| formula | system | functional | remark | result |
|---|---|---|---|---|
| amorphous Al2O3 with 7.2 OH per nm² | reaction O-[C3H9Si]* + Mo(MeCp)(CO)2(NO) → O-Mo(CO)2(NO)* + [C3H9Si]MeCp (Mo(MeCp)(CO)2(NO) = dicarbonyl(methylcyclopentadienyl)(nitrosyl)molybdenum) at a full inhibitor layer of (dimethylamino)trimethylsilane (bound by SiMe3(NMe2) + H* → SiC3H9* + C2H7N; 2.7 per nm²), less one molecule per cell,, 1.11 nm² cell | rev-vdW-DF2//r2SCAN+rVV10 | not checked against measurements; one patch of a glass that a learned potential made; the slab has a lower form | apparent activation energy relative to the separated reactants 2.49 eV; E$_a$ from the adsorbed state 3.16 eV; reaction energy before product desorption, relative to the separated reactants 1.55 eV; reaction energy including product desorption, relative to the separated reactants 1.81 eV |
| a-TiO$_2$ slab with 4.1 surface OH per nm² | reaction [C4H10O3P]H* + Hf(NMe2)4 → [C4H10O3P]Hf(NMe2)3* + HNMe2 (Hf(NMe2)4 = tetrakis(dimethylamido)hafnium) at a full inhibitor layer of butylphosphonic acid (bound by BuPO3H2 + OH* → PC4H10O3* + H2O; 3.4 per nm²), cell footprint 1.46 nm² | rev-vdW-DF2//r2SCAN+rVV10 | not checked against measurements; from a constrained structure, not a true saddle; one patch of a glass that a learned potential made | apparent activation energy relative to the separated reactants -0.96 eV |
| amorphous SiO2 with 4.1 OH per nm² | reaction O-H* + HfCp2Cl2 → O-Hf(C5H5)Cl2* + CpH (HfCp2Cl2 = dichlorobis(cyclopentadienyl)hafnium) at a full inhibitor layer of (dimethylamino)trimethylsilane (bound by SiMe3(NMe2) + H* → SiC3H9* + C2H7N; 2.8 per nm²), 1.45 nm² cell | optB88-vdW//r2SCAN+rVV10 | not checked against measurements; a higher saddle may lie on the way; a spectator ligand has slipped on or left its metal; one patch of a glass that a learned potential made; the slab has a lower form | apparent activation energy relative to the separated reactants 3.01 eV; E$_a$ from the adsorbed state 3.85 eV; TS energy on the inhibited surface relative to that on the uninhibited surface, each at its best site 3.10 eV |
| bare Cu(111) slab | reaction RuO4 → RuO3* + O* at a full inhibitor layer of 2,2,6,6-tetramethyl-3,5-heptanedione (enol) (bound by Hthd → C11H19O2* + ½ H2; 1.3 per nm²), less one molecule per cell,, cell footprint 1.48 nm² | r2SCAN+rVV10 | not checked against measurements; the inhibitors move aside, over an unknown barrier | apparent activation energy relative to the separated reactants -3.09 eV; E$_a$ from the adsorbed state 0.84 eV; TS energy on the inhibited surface relative to that on the uninhibited surface, each at its best site -0.28 eV; reaction energy before product desorption, relative to the separated reactants -3.40 eV |